Simulation summary

Formula & Symmetry & Method & Volume [Å3/atom] \\
\hline
PtVHf2 & #123 & BEEF-vdW & 18 \\